Relaxed structures from a DFT study of Re on B's site in Al7BN8 (Cm)

They can include metastable forms and reference structures, such as a clean host or a free molecule. Learned potentials proposed many of the starting structures, and made any amorphous part.

A periodic cell (Al42B5N48Re, charge -3, net moment 1 μB), relaxed in DD-RSH-CAM with forces of up to 0.30 eV/Å left:
96
Lattice="9.7657 0 0.0055 4.8829 -9.1373 0.0027 -0.0177 0 -10.5579" pbc="T T T"
Al 4.973 -6.069 -10.536
N 12.868 -6.109 -10.524
Al 9.856 -3.069 -10.533
N 7.985 -3.029 -10.527
N 5.484 -7.621 -9.657
Al 7.373 -7.585 -9.742
N 10.4 -7.593 -9.686
Al 12.259 -7.606 -9.655
Al 2.49 -1.553 -9.746
N 5.518 -1.544 -9.689
Al 7.376 -1.532 -9.658
N 10.367 -1.517 -9.654
Al 2.464 -4.635 -9.617
N 10.343 -4.612 -9.619
N 5.46 -4.526 -9.623
Al 7.346 -4.503 -9.614
N 8.052 -7.279 -8.032
N 3.169 -1.861 -8.037
Al 4.928 -7.606 -7.867
Al 9.877 -7.543 -7.903
Al 4.994 -1.595 -7.906
Al 9.811 -1.532 -7.864
N 12.761 -7.504 -7.799
N 3.021 -4.794 -7.771
Al 4.929 -4.579 -7.845
Al 9.811 -4.56 -7.842
N 7.902 -4.345 -7.768
N 7.878 -1.633 -7.802
N 0.656 0 -7.055
Re 2.885 -0.002 -7.059
N 5.532 -6.088 -6.997
N 10.614 -6.068 -6.998
B 12.227 -6.1 -6.994
Al 7.373 -5.989 -6.96
Al 2.491 -3.149 -6.964
N 5.731 -3.069 -7.002
N 10.415 -3.05 -6.995
B 7.342 -3.038 -6.997
N 5.42 -0.001 -7.049
Al 7.312 -0.001 -6.958
N 12.772 -6.11 -5.392
N 7.887 -3.028 -5.396
Al 4.896 -6.1 -5.271
Al 9.887 -6.104 -5.258
Al 5.005 -3.033 -5.261
Al 9.778 -3.038 -5.268
Al 0.154 0 -5.282
N 8.011 0 -5.251
N 8.008 -6.054 -5.226
N 3.125 -3.084 -5.229
Al 4.662 -0.001 -5.192
Al 12.256 -7.655 -4.36
N 5.515 -7.593 -4.354
N 10.419 -7.61 -4.384
N 5.494 -4.589 -4.36
N 10.377 -4.548 -4.357
N 5.537 -1.527 -4.387
Al 7.374 -1.483 -4.363
N 10.399 -1.545 -4.35
Al 7.417 -7.576 -4.26
Al 2.491 -4.574 -4.346
Al 7.373 -4.564 -4.343
Al 2.534 -1.563 -4.262
N 3.411 0 -3.733
Al 4.829 -1.48 -2.652
Al 9.712 -7.658 -2.649
Al 4.994 -7.61 -2.57
Al 9.811 -4.606 -2.578
Al 4.928 -4.532 -2.581
Al 9.878 -1.527 -2.567
N 12.826 -7.768 -2.512
N 3.023 -4.553 -2.523
N 7.905 -4.585 -2.52
N 7.946 -1.371 -2.515
N 7.837 -7.209 -2.392
N 2.955 -1.93 -2.396
Al 2.582 0 -1.915
N 5.724 0 -1.76
B 7.348 -0.001 -1.755
Al 12.238 -6.153 -1.701
N 10.402 -6.131 -1.738
N 5.659 -6.029 -1.714
B 7.329 -5.998 -1.683
B 2.446 -3.14 -1.686
N 10.543 -3.108 -1.71
N 5.519 -3.006 -1.742
Al 7.355 -2.985 -1.704
N 0.712 0 -1.747
N 7.848 -5.992 -0.124
N 2.966 -3.146 -0.127
N 3.138 0 -0.053
N 7.912 0 -0.124
Al 9.747 -6.099 -0.024
Al 4.864 -3.038 -0.028
Al 0.049 0 -0.029
Al 5.02 0 -0.017

A periodic cell (Al42B5N48Re, charge -4, net moment 2 μB), relaxed in DD-RSH-CAM with forces of up to 0.12 eV/Å left:
96
Lattice="9.7657 0 0.0055 4.8829 -9.1373 0.0027 -0.0177 0 -10.5579" pbc="T T T"
Al 4.965 -6.063 -10.537
N 12.86 -6.107 -10.522
Al 9.849 -3.075 -10.534
N 7.977 -3.03 -10.525
Al 7.377 -7.585 -9.76
Al 2.494 -1.553 -9.764
N 5.483 -7.619 -9.661
N 10.408 -7.6 -9.684
Al 12.261 -7.608 -9.653
N 5.525 -1.538 -9.687
Al 7.378 -1.53 -9.656
N 10.367 -1.518 -9.659
Al 2.463 -4.626 -9.619
N 10.34 -4.616 -9.619
N 5.458 -4.522 -9.622
Al 7.345 -4.511 -9.616
N 8.052 -7.318 -8.077
N 3.17 -1.82 -8.081
Al 4.916 -7.603 -7.87
Al 9.863 -7.554 -7.907
Al 4.98 -1.585 -7.909
Al 9.8 -1.535 -7.868
N 12.753 -7.504 -7.798
N 3.018 -4.781 -7.775
Al 4.927 -4.577 -7.844
Al 9.809 -4.563 -7.841
N 7.899 -4.357 -7.772
N 7.87 -1.633 -7.801
N 0.612 0 -7.052
N 5.537 -6.091 -7.003
N 10.609 -6.072 -7.003
B 12.223 -6.09 -6.99
Al 7.39 -6.038 -6.971
Al 2.507 -3.1 -6.975
N 5.726 -3.067 -7.007
B 7.34 -3.048 -6.991
N 10.42 -3.047 -7.001
N 5.396 -0.001 -7.018
Al 7.31 -0.001 -6.943
Re 2.779 -0.001 -6.797
N 12.777 -6.105 -5.401
N 7.892 -3.033 -5.406
Al 4.9 -6.101 -5.269
Al 9.889 -6.101 -5.257
Al 5.006 -3.036 -5.261
Al 9.783 -3.038 -5.267
Al 0.181 0 -5.271
N 8.02 -6.034 -5.236
N 3.136 -3.104 -5.24
N 8.011 0 -5.244
Al 4.725 -0.001 -5.121
Al 7.443 -7.664 -4.374
N 10.456 -7.587 -4.375
Al 2.491 -4.568 -4.351
N 5.496 -4.59 -4.36
N 10.38 -4.548 -4.358
N 5.574 -1.551 -4.379
Al 2.56 -1.476 -4.375
Al 7.402 -1.49 -4.353
N 5.496 -7.583 -4.344
Al 12.286 -7.648 -4.35
Al 7.373 -4.57 -4.348
N 10.379 -1.555 -4.341
N 3.554 -0.001 -3.593
Al 9.669 -7.69 -2.666
Al 4.787 -1.449 -2.67
Al 5.015 -7.599 -2.567
Al 9.8 -4.617 -2.581
Al 4.917 -4.521 -2.584
Al 9.899 -1.539 -2.564
N 12.842 -7.769 -2.499
N 3.014 -4.565 -2.529
N 7.896 -4.573 -2.525
N 7.962 -1.37 -2.503
N 7.803 -7.196 -2.411
N 2.921 -1.944 -2.415
Al 2.584 0.001 -1.916
N 5.752 -0.001 -1.754
B 7.352 0 -1.753
Al 12.229 -6.163 -1.705
N 10.389 -6.146 -1.741
N 5.645 -6.012 -1.709
B 7.312 -5.989 -1.703
B 2.429 -3.149 -1.706
N 10.529 -3.125 -1.706
N 5.506 -2.991 -1.744
Al 7.346 -2.974 -1.708
N 0.714 0 -1.741
N 7.842 -5.99 -0.139
N 2.959 -3.148 -0.142
N 3.145 0 -0.065
N 7.919 0 -0.11
Al 9.739 -6.107 -0.026
Al 4.857 -3.031 -0.029
Al 0.045 0 -0.03
Al 5.032 -0.001 -0.03

A periodic cell (Al42B5N48Re, net moment 2 μB), relaxed in DD-RSH-CAM:
96
Lattice="9.7657 0 0.0055 4.8829 -9.1373 0.0027 -0.0177 0 -10.5579" pbc="T T T"
Al 4.88 -9.135 -10.546
N 8 -9.136 -10.503
Al 9.887 -9.136 -10.53
Al 5 -6.085 -10.528
N 12.895 -6.091 -10.527
N 8.008 -3.051 -10.531
Al 9.874 -3.064 -10.535
Al 2.456 -1.565 -9.752
Al 7.359 -7.587 -9.673
N 10.403 -7.588 -9.666
Al 12.266 -7.588 -9.657
N 5.527 -1.554 -9.685
Al 7.387 -1.549 -9.674
N 5.48 -7.631 -9.622
Al 2.479 -4.618 -9.638
N 10.362 -4.6 -9.615
N 5.476 -4.539 -9.618
Al 7.359 -4.521 -9.627
N 10.35 -1.516 -9.634
N 3.162 -1.82 -8.034
Al 9.896 -7.53 -7.898
N 8.041 -7.369 -7.938
Al 5.054 -1.631 -7.919
Al 9.772 -1.548 -7.854
Al 4.912 -7.618 -7.845
N 12.742 -7.508 -7.788
N 3.025 -4.786 -7.784
Al 4.935 -4.607 -7.844
Al 9.813 -4.554 -7.841
N 7.903 -4.366 -7.775
N 7.843 -1.638 -7.798
Re 2.823 -0.12 -7.091
N 5.528 -6.107 -6.983
N 10.607 -6.067 -6.983
B 12.216 -6.096 -6.986
Al 7.363 -5.985 -6.956
Al 2.472 -3.186 -6.977
N 5.721 -3.087 -6.987
B 7.332 -3.054 -6.989
N 10.409 -3.047 -6.989
N 0.657 -0.027 -7.014
N 5.348 -0.014 -6.994
Al 7.315 -0.002 -6.966
N 12.752 -6.087 -5.386
N 7.87 -3.033 -5.389
Al 4.876 -6.09 -5.266
N 3.119 -3.03 -5.254
Al 9.763 -3.036 -5.266
Al 4.973 -9.135 -5.244
Al 9.79 -9.127 -5.15
N 12.84 -9.132 -5.238
N 8.007 -6.072 -5.23
Al 9.89 -6.082 -5.238
Al 5.003 -3.042 -5.245
N 7.942 -9.081 -5.004
N 5.495 -4.588 -4.352
Al 7.377 -4.576 -4.35
Al 2.495 -4.537 -4.359
N 5.467 -7.583 -4.334
N 10.41 -7.6 -4.322
Al 12.272 -7.627 -4.339
Al 7.35 -7.515 -4.26
N 10.382 -4.532 -4.349
Al 2.477 -1.565 -4.282
N 5.517 -1.521 -4.328
Al 7.384 -1.496 -4.341
N 10.362 -1.539 -4.335
Al 4.953 -7.622 -2.553
Al 9.847 -7.581 -2.554
Al 4.963 -4.561 -2.576
Al 9.844 -4.572 -2.574
Al 4.962 -1.544 -2.557
Al 9.842 -1.507 -2.554
N 12.807 -7.744 -2.494
N 7.927 -4.676 -2.516
N 3.045 -4.451 -2.53
N 3.042 -1.676 -2.468
N 7.927 -1.386 -2.499
N 7.924 -7.434 -2.449
N 5.56 -9.133 -1.703
Al 7.397 -9.123 -1.689
N 10.59 -9.132 -1.73
B 12.231 -9.132 -1.711
N 5.71 -6.083 -1.721
B 7.354 -6.073 -1.69
N 10.438 -6.072 -1.702
Al 12.274 -6.087 -1.691
B 2.47 -3.065 -1.714
N 5.554 -3.056 -1.711
Al 7.389 -3.044 -1.695
N 10.593 -3.048 -1.726
N 2.982 -3.094 -0.173
N 12.771 -9.135 -0.124
N 7.864 -6.053 -0.136
Al 9.765 -6.085 0.003
Al 4.883 -3.058 -0.008

A periodic cell (Al42B5N48Re), relaxed in DD-RSH-CAM with forces of up to 0.40 eV/Å left:
96
Lattice="9.7657 0 0.0055 4.8829 -9.1373 0.0027 -0.0177 0 -10.5579" pbc="T T T"
Al 9.885 -9.136 -10.531
Al 4.993 -6.082 -10.531
N 12.891 -6.089 -10.528
Al 9.876 -3.059 -10.529
N 8.008 -3.049 -10.534
Al -0.008 -0.002 -10.55
N 3.112 -0.001 -10.5
Al 7.343 -7.579 -9.713
N 10.408 -7.589 -9.671
Al 12.269 -7.589 -9.66
Al 2.46 -1.563 -9.719
N 5.522 -1.548 -9.678
Al 7.384 -1.549 -9.665
N 5.471 -7.63 -9.63
Al 2.476 -4.617 -9.639
N 10.36 -4.6 -9.617
N 5.479 -4.54 -9.622
Al 7.36 -4.519 -9.635
N 10.354 -1.51 -9.627
N 8.044 -7.393 -7.983
N 3.161 -1.748 -7.992
Al 9.911 -7.533 -7.9
Al 5.027 -1.603 -7.905
Al 4.911 -7.609 -7.844
N 12.746 -7.498 -7.792
N 3.025 -4.768 -7.787
Al 4.936 -4.593 -7.848
Al 9.82 -4.544 -7.842
N 7.907 -4.372 -7.782
N 7.858 -1.64 -7.797
Al 9.79 -1.529 -7.843
N 5.529 -6.096 -6.989
N 10.607 -6.059 -6.986
B 12.217 -6.087 -6.993
Al 7.359 -5.985 -6.977
Al 2.476 -3.154 -6.984
N 5.721 -3.078 -6.99
B 7.332 -3.053 -6.996
N 10.412 -3.038 -6.985
N 0.651 -0.002 -7.001
Re 2.868 -0.013 -7.01
N 5.385 0.001 -6.99
Al 7.325 -0.001 -6.97
N 12.753 -6.094 -5.388
N 7.869 -3.046 -5.393
Al 4.878 -6.096 -5.269
N 3.117 -3.036 -5.254
Al 9.758 -3.044 -5.266
Al 4.967 -9.136 -5.241
Al 9.797 -9.135 -5.162
N 8 -6.097 -5.247
Al 9.888 -6.092 -5.244
Al 5.005 -3.047 -5.245
N 7.957 0.001 -5.24
N 7.94 -9.133 -4.999
N 5.496 -4.596 -4.355
Al 7.377 -4.588 -4.357
Al 2.496 -4.546 -4.364
N 10.38 -4.543 -4.353
N 5.469 -7.589 -4.33
N 10.405 -7.607 -4.325
Al 12.269 -7.634 -4.339
Al 7.344 -7.531 -4.255
Al 2.463 -1.6 -4.26
N 5.522 -1.528 -4.331
Al 7.386 -1.504 -4.345
N 10.352 -1.549 -4.331
Al 4.948 -7.627 -2.553
Al 9.848 -7.588 -2.556
Al 4.963 -4.562 -2.577
Al 9.844 -4.575 -2.576
Al 4.964 -1.548 -2.561
Al 9.832 -1.512 -2.552
N 12.803 -7.747 -2.493
N 7.923 -7.448 -2.453
N 7.926 -4.684 -2.522
N 3.044 -4.454 -2.527
N 3.042 -1.685 -2.459
N 7.922 -1.39 -2.5
N 5.708 -6.087 -1.724
B 7.353 -6.08 -1.699
N 10.435 -6.076 -1.705
Al 12.27 -6.089 -1.691
B 2.47 -3.067 -1.705
N 5.553 -3.059 -1.708
N 10.591 -3.05 -1.722
Al 7.388 -3.047 -1.698
N 0.675 -0.001 -1.706
Al 2.511 0 -1.685
N 5.704 0.001 -1.735
B 7.346 0 -1.714
N 2.982 -3.091 -0.161
N 7.865 -6.051 -0.149
N 7.885 0 -0.128
Al 9.768 -6.088 0.002
Al 4.885 -3.053 -0.002

A periodic cell (Al42B5N48Re, charge -4), relaxed in DD-RSH-CAM with forces of up to 0.36 eV/Å left:
96
Lattice="9.7657 0 0.0055 4.8829 -9.1373 0.0027 -0.0177 0 -10.5579" pbc="T T T"
Al 4.961 -6.065 -10.537
N 12.856 -6.107 -10.521
Al 9.844 -3.073 -10.534
N 7.973 -3.031 -10.525
N 5.477 -7.617 -9.661
Al 7.365 -7.579 -9.745
N 10.394 -7.595 -9.682
Al 2.483 -1.559 -9.749
N 5.512 -1.543 -9.685
Al 7.37 -1.534 -9.652
N 10.361 -1.52 -9.657
Al 12.253 -7.604 -9.65
N 10.334 -4.614 -9.619
Al 12.222 -4.629 -9.607
N 5.451 -4.523 -9.622
Al 7.339 -4.508 -9.61
N 8.041 -7.305 -8.033
N 3.159 -1.836 -8.039
Al 4.925 -7.604 -7.863
Al 9.866 -7.547 -7.896
Al 4.983 -1.591 -7.899
Al 9.809 -1.533 -7.86
N 12.755 -7.499 -7.799
N 3.014 -4.786 -7.77
Al 4.921 -4.576 -7.842
Al 9.803 -4.563 -7.839
N 7.894 -4.353 -7.768
N 7.872 -1.638 -7.802
N 5.501 -9.136 -7.068
N 5.526 -6.084 -6.999
N 10.61 -6.069 -6.999
B 12.225 -6.095 -6.993
Al 7.37 -6.02 -6.954
Al 2.487 -3.118 -6.957
N 5.727 -3.069 -7.002
N 10.409 -3.054 -6.996
B 7.34 -3.043 -6.995
N 5.422 0 -7.047
Re 2.934 -0.004 -6.908
Al 7.318 -0.001 -6.95
N 12.777 -6.108 -5.394
N 7.891 -3.03 -5.398
Al 4.899 -6.102 -5.267
Al 9.891 -6.103 -5.254
Al 5.007 -3.034 -5.258
Al 9.781 -3.036 -5.264
Al 0.181 0 -5.297
N 8.023 -6.028 -5.23
N 3.139 -3.11 -5.232
N 8.016 0 -5.247
Al 4.716 -0.001 -5.145
Al 7.448 -7.675 -4.417
Al 12.282 -7.652 -4.353
N 5.509 -7.593 -4.356
N 10.452 -7.594 -4.376
N 5.497 -4.591 -4.357
N 10.381 -4.547 -4.353
Al 2.564 -1.462 -4.421
N 5.57 -1.543 -4.379
Al 7.399 -1.486 -4.355
N 10.392 -1.545 -4.353
Al 2.492 -4.569 -4.343
Al 7.373 -4.57 -4.34
N 3.532 0 -3.618
Al 9.669 -7.683 -2.668
Al 4.785 -1.455 -2.671
Al 5.022 -7.604 -2.576
Al 9.802 -4.615 -2.579
Al 4.92 -4.522 -2.583
Al 9.906 -1.534 -2.573
N 12.842 -7.77 -2.501
N 3.017 -4.561 -2.52
N 7.898 -4.577 -2.517
N 7.962 -1.37 -2.505
N 7.807 -7.204 -2.409
N 2.925 -1.936 -2.412
Al 2.579 0 -1.918
N 5.74 -0.001 -1.754
B 7.35 -0.001 -1.752
Al 12.229 -6.163 -1.704
N 10.39 -6.144 -1.742
N 5.648 -6.016 -1.709
B 7.315 -5.999 -1.7
B 2.432 -3.139 -1.702
N 10.532 -3.121 -1.706
N 5.508 -2.993 -1.745
Al 7.346 -2.975 -1.707
N 0.711 0 -1.742
N 7.842 -5.992 -0.124
N 2.96 -3.146 -0.127
N 7.912 -0.001 -0.109
Al 9.74 -6.104 -0.029
Al 4.857 -3.033 -0.033
Al 0.044 0 -0.029
N 3.135 0 -0.043
Al 5.021 -0.001 -0.024

A periodic cell (Al42B5N48Re, charge -4), relaxed in DD-RSH-CAM:
96
Lattice="9.7657 0 0.0055 4.8829 -9.1373 0.0027 -0.0177 0 -10.5579" pbc="T T T"
Al 4.963 -6.064 -10.536
N 12.858 -6.108 -10.522
Al 9.846 -3.073 -10.533
N 7.975 -3.03 -10.525
Al 7.37 -7.583 -9.752
Al 2.488 -1.555 -9.755
N 5.48 -7.619 -9.661
N 10.399 -7.598 -9.683
Al 12.256 -7.607 -9.651
N 5.516 -1.54 -9.686
Al 7.373 -1.531 -9.654
N 10.364 -1.518 -9.658
Al 2.459 -4.628 -9.616
N 10.337 -4.615 -9.619
N 5.454 -4.523 -9.622
Al 7.341 -4.509 -9.614
N 8.044 -7.309 -8.056
N 3.162 -1.831 -8.06
Al 4.923 -7.603 -7.866
Al 9.862 -7.552 -7.9
Al 4.979 -1.586 -7.903
Al 9.807 -1.534 -7.863
N 12.755 -7.501 -7.799
N 3.014 -4.784 -7.773
Al 4.923 -4.576 -7.843
Al 9.805 -4.563 -7.84
N 7.895 -4.354 -7.77
N 7.872 -1.637 -7.802
N 0.618 0.001 -7.063
N 5.531 -6.087 -7.001
N 10.61 -6.07 -7.002
B 12.225 -6.095 -6.996
Al 7.377 -6.027 -6.963
Al 2.494 -3.111 -6.967
N 5.727 -3.067 -7.005
N 10.414 -3.051 -6.998
B 7.341 -3.044 -6.997
N 5.413 0 -7.036
Al 7.313 -0.001 -6.948
Re 2.872 -0.002 -6.845
N 12.777 -6.106 -5.396
N 7.892 -3.032 -5.4
Al 4.9 -6.102 -5.268
Al 9.892 -6.103 -5.256
Al 5.009 -3.034 -5.26
Al 9.783 -3.036 -5.265
Al 0.181 0 -5.287
N 8.023 -6.034 -5.235
N 3.139 -3.104 -5.238
N 8.016 0 -5.248
Al 4.72 -0.001 -5.135
Al 7.445 -7.665 -4.386
Al 12.284 -7.651 -4.352
N 5.506 -7.59 -4.35
N 10.455 -7.591 -4.375
N 5.497 -4.591 -4.359
N 10.381 -4.547 -4.356
Al 2.562 -1.473 -4.389
N 5.573 -1.546 -4.379
Al 7.402 -1.487 -4.355
Al 2.492 -4.568 -4.348
Al 7.374 -4.571 -4.345
N 10.389 -1.548 -4.348
N 3.536 -0.001 -3.608
Al 9.671 -7.684 -2.667
Al 4.788 -1.455 -2.67
Al 5.017 -7.603 -2.573
Al 9.801 -4.616 -2.581
Al 4.919 -4.522 -2.584
Al 9.9 -1.535 -2.57
N 12.841 -7.77 -2.5
N 3.016 -4.566 -2.526
N 7.898 -4.573 -2.522
N 7.961 -1.369 -2.503
N 7.806 -7.198 -2.408
N 2.924 -1.942 -2.412
Al 2.582 0 -1.916
N 5.743 -0.001 -1.756
B 7.35 0 -1.755
Al 12.228 -6.163 -1.704
N 10.389 -6.144 -1.741
N 5.646 -6.016 -1.709
B 7.312 -5.995 -1.7
B 2.43 -3.143 -1.703
N 10.53 -3.121 -1.706
N 5.506 -2.993 -1.744
Al 7.345 -2.975 -1.707
N 0.712 0 -1.742
N 7.841 -5.991 -0.132
N 2.959 -3.147 -0.135
N 3.14 0 -0.054
N 7.915 -0.001 -0.11
Al 9.739 -6.105 -0.027
Al 4.857 -3.033 -0.03
Al 0.044 0 -0.029
Al 5.026 0 -0.027

A periodic cell (Al42B5N48Re, charge -1, net moment 3 μB), relaxed in DD-RSH-CAM:
96
Lattice="9.7657 0 0.0055 4.8829 -9.1373 0.0027 -0.0177 0 -10.5579" pbc="T T T"
Al 0.005 0 -10.55
Al 5 -6.078 -10.532
N 12.893 -6.085 -10.525
N 8.01 -3.052 -10.528
Al 9.883 -3.061 -10.529
N 3.129 0 -10.54
Al 5.005 -0.001 -10.538
Al 7.36 -7.605 -9.681
N 10.415 -7.589 -9.681
Al 12.271 -7.588 -9.662
Al 7.389 -1.55 -9.665
Al 2.477 -1.533 -9.685
N 5.533 -1.549 -9.684
N 5.47 -7.623 -9.634
Al 2.476 -4.609 -9.627
N 10.355 -4.604 -9.613
N 5.473 -4.534 -9.616
Al 7.359 -4.528 -9.624
N 10.354 -1.515 -9.633
N 8.072 -7.25 -8.015
N 3.189 -1.889 -8.02
Al 4.9 -7.605 -7.854
Al 9.903 -7.519 -7.914
Al 5.02 -1.62 -7.917
Al 9.784 -1.533 -7.852
N 12.733 -7.504 -7.792
N 3.019 -4.797 -7.773
Al 4.927 -4.589 -7.84
Al 9.81 -4.55 -7.837
N 7.901 -4.341 -7.77
N 7.851 -1.633 -7.795
Re 2.795 -0.001 -7.157
N 5.526 -6.095 -6.987
N 10.611 -6.063 -6.983
B 12.216 -6.095 -6.992
Al 7.364 -5.964 -6.961
Al 2.481 -3.174 -6.965
N 5.728 -3.075 -6.986
B 7.332 -3.043 -6.995
N 10.41 -3.043 -6.985
N 0.618 0 -7.024
N 5.354 -0.001 -6.999
Al 7.314 0 -6.965
N 12.756 -6.1 -5.382
N 7.874 -3.037 -5.386
Al 4.879 -6.096 -5.268
Al 9.763 -3.043 -5.265
Al 0.104 0 -5.251
N 8.005 -6.079 -5.232
Al 9.888 -6.092 -5.243
N 3.123 -3.058 -5.235
Al 5.005 -3.047 -5.246
Al 4.876 -0.001 -5.159
N 7.963 -0.001 -5.238
N 3.073 0 -4.886
Al 2.497 -4.556 -4.353
N 5.5 -4.595 -4.352
Al 7.38 -4.581 -4.351
N 5.472 -7.586 -4.335
N 10.41 -7.607 -4.328
Al 12.27 -7.637 -4.341
Al 7.36 -7.545 -4.267
N 10.383 -4.543 -4.349
Al 2.477 -1.592 -4.27
N 10.355 -1.551 -4.333
N 5.527 -1.531 -4.332
Al 7.388 -1.502 -4.343
Al 4.956 -7.624 -2.557
Al 9.838 -7.588 -2.562
Al 4.96 -4.564 -2.576
Al 9.842 -4.575 -2.573
Al 4.955 -1.551 -2.566
Al 9.84 -1.514 -2.555
N 12.808 -7.75 -2.493
N 7.928 -4.67 -2.521
N 3.046 -4.468 -2.523
N 3.035 -1.715 -2.452
N 7.926 -1.388 -2.496
N 7.918 -7.422 -2.449
N 5.705 -6.083 -1.726
B 7.356 -6.079 -1.69
N 10.435 -6.078 -1.705
Al 12.271 -6.093 -1.687
B 2.474 -3.061 -1.694
N 5.552 -3.059 -1.708
N 10.588 -3.055 -1.723
Al 7.388 -3.044 -1.691
N 0.678 0 -1.712
Al 2.518 0 -1.714
N 5.708 0 -1.739
B 7.348 0 -1.715
N 7.856 -6.051 -0.154
N 2.974 -3.088 -0.158
N 7.894 0 -0.129
Al 9.755 -6.091 0.002
Al 4.872 -3.048 -0.001

A periodic cell (Al42B5N48Re, charge +1, net moment 3 μB), relaxed in DD-RSH-CAM:
96
Lattice="9.7657 0 0.0055 4.8829 -9.1373 0.0027 -0.0177 0 -10.5579" pbc="T T T"
Al 4.995 -6.076 -10.549
N 12.894 -6.092 -10.537
Al 9.883 -3.055 -10.538
N 8.014 -3.042 -10.54
N 3.116 0.001 -10.51
Al 5.005 -0.002 -10.544
Al 7.345 -7.567 -9.76
N 10.397 -7.584 -9.683
Al 12.261 -7.59 -9.684
Al 2.476 -1.556 -9.72
N 5.508 -1.553 -9.672
Al 7.376 -1.549 -9.679
N 5.473 -7.626 -9.642
Al 2.476 -4.623 -9.644
N 10.361 -4.597 -9.624
N 5.482 -4.542 -9.626
Al 7.364 -4.515 -9.648
N 10.366 -1.504 -9.627
N 8.015 -7.378 -8.005
Al 4.875 -7.562 -7.882
Al 9.925 -7.511 -7.92
Al 4.935 -4.588 -7.856
Al 9.823 -4.534 -7.853
N 3.139 -1.708 -7.927
Al 5.038 -1.606 -7.903
Al 9.77 -1.552 -7.866
N 12.73 -7.5 -7.805
N 3.024 -4.764 -7.79
N 7.911 -4.356 -7.792
N 7.852 -1.623 -7.801
N 5.557 -9.112 -7.023
Re 7.583 -9.083 -7.046
N 10.225 -9.122 -6.997
Al 12.193 -9.129 -6.976
N 5.53 -6.094 -6.997
N 10.599 -6.053 -6.994
B 12.213 -6.08 -6.991
Al 7.359 -5.952 -6.983
Al 2.482 -3.161 -6.962
N 5.72 -3.073 -6.994
B 7.333 -3.047 -6.993
N 10.416 -3.029 -6.99
N 12.75 -6.104 -5.398
N 7.87 -3.049 -5.403
Al 4.879 -6.099 -5.275
N 8.005 -6.108 -5.263
Al 9.761 -3.05 -5.27
N 7.953 -0.005 -5.256
Al 9.891 -6.091 -5.247
N 3.128 -3.063 -5.244
Al 5.01 -3.061 -5.246
Al 0.066 -0.006 -5.227
Al 4.946 -0.014 -5.161
N 3.059 -0.049 -5.076
N 5.486 -7.602 -4.351
Al 2.497 -4.561 -4.358
N 5.502 -4.607 -4.36
Al 7.381 -4.598 -4.364
N 10.381 -4.546 -4.358
N 10.396 -7.618 -4.333
Al 12.266 -7.637 -4.344
Al 7.363 -7.547 -4.274
Al 2.474 -1.633 -4.267
N 5.524 -1.538 -4.332
Al 7.389 -1.515 -4.347
N 10.361 -1.55 -4.344
Al 4.958 -7.63 -2.563
Al 9.852 -7.594 -2.557
Al 4.965 -4.566 -2.583
Al 9.848 -4.578 -2.58
Al 4.969 -1.556 -2.559
Al 9.839 -1.516 -2.557
N 12.811 -7.75 -2.509
N 7.931 -7.468 -2.476
N 7.93 -4.691 -2.535
N 3.047 -4.454 -2.526
N 3.046 -1.693 -2.465
N 7.929 -1.394 -2.51
N 5.715 -6.091 -1.739
B 7.353 -6.067 -1.719
N 10.441 -6.081 -1.717
Al 12.276 -6.092 -1.701
B 2.471 -3.07 -1.708
N 5.559 -3.065 -1.714
Al 7.394 -3.052 -1.705
N 10.598 -3.052 -1.728
N 0.679 -0.004 -1.714
Al 2.514 -0.011 -1.697
N 5.711 -0.005 -1.74
B 7.35 -0.005 -1.724
N 7.869 -6.043 -0.174
N 2.987 -3.089 -0.145
N 7.883 -0.003 -0.136
Al 9.769 -6.077 -0.016
Al 4.888 -3.061 -0.012
Al 0.01 -0.002 -0.005
